Simulation summary

1. α-cristobalite SiO2(101) slab bearing 4.9 OCH3 per square nanometer of surface, band of the O-C stretch of CH3 bonded to O (mixed with the Si-O stretch of O bonded to C and Si; skeletal bend at Si bonded to four O; 8 modes per cell), cell area 1.6 nm²: PBEsol mean length of the bonds involved in the stretch 1.422 Å
2. the gas-phase dissociation Ru(C2H4)(CO)3⁻ → Ru(C2H4)(CO)2⁻ + CO: ωB97M-V//ωB97X-D3(BJ) (remark: not checked against measurements) energy of dissociation at 0 K 1.49 eV
3. beta-Si3N4, interstitial H atom (H_i), total magnetic moment 1 μB for q = 0 and 0 μB for q = -1, metastable configuration at q = 0: DD-r²SCAN (remark: one charge is never the lowest (negative U); such values missed their lab check) emission FWHM at 0 K for electron capture in charge state 0 0.87 eV, emission bandwidth at 0 K for hole capture by a center of charge -1 0.71 eV
4. bare Cu(111) versus methylated amorphous SiO2 (a model of SiOCH), with 2.8 Si-CH3 and 1.4 OH per nm², initial uptake of RuO4 after the inhibitor pyrrole (100 Pa; a full layer wherever it stays), precursor at 10 Pa: transition-state theory on optB88-vdW//r²SCAN+rVV10 (no better than guessing on published processes) (remark: r2SCAN+rVV10 missed its lab check on sticking probabilities; first steps on ideal surfaces, not a film's selectivity; one patch of a glass that a learned potential made; the slab may have a lower form; this approach missed its lab check on selectivity; uptake on Cu(111) is rough; uptake on SiOCH may be too low) log10 of the Cu(111)/SiOCH uptake rate ratio at 150 °C 12.0, log10 of the Cu(111)/SiOCH uptake rate ratio at 250 °C 10.5, log10 of the Cu(111)/SiOCH uptake rate ratio at 350 °C 9.5
5. midpoint geometry between the AbA-BcB and AbA-CaC stacking orders of R-type bilayer MoS2, biaxial strain ε = -4%, site order: bottom to top, uppercase = anion: r²SCAN+rVV10 (remark: not checked against measurements) total energy minus that of the AbA BcB stacking sequence 12.14 meV per unit cell, vertical separation between the closest atomic planes of neighboring layers 3.264 Å
6. undercoordinated Si atom with three O neighbours near the interface of 4H-SiC/SiO2 on the polar faces of the 4H-SiC, 4.6 Å into the amorphous SiO2 from interface 1, the Si face, (0001), of 4H-SiC against SiO2, total charge 0, reaction: Si-H + HCl → Si-Cl + H2: HISS (remark: one path at one site in one model; an end point may not be fully relaxed; not checked against measurements) energy of the reaction's starting structure, taking the isolated uncharged passivated site plus HCl in vacuum as zero 0.31 eV, energy of the transition state with respect to a lone neutral passivated site and a free HCl molecule 2.13 eV, reaction energy at infinite separation of reactants and products -0.42 eV
7. amorphous multicomponent oxide with In, Ga and Zn cations in a mole ratio of 3:1:1, O atom (bonded to 2 In, 1 Ga and 1 Zn at 1.94 to 2.23 Å), defect-free quenched configuration #3: r2SCAN (remark: such values missed their lab check; a learned potential made the glass) ¹⁷O quadrupolar coupling constant C_Q 1.63 MHz, electric field gradient asymmetry parameter 0.53
8. one Ag atom adsorbed on freestanding graphene with an SW defect: rev-vdW-DF2 on r²SCAN+rVV10 geometries (remark: not checked against measurements; the atom heals the defect) through-sheet diffusion barrier from where the atom lands 5.59 eV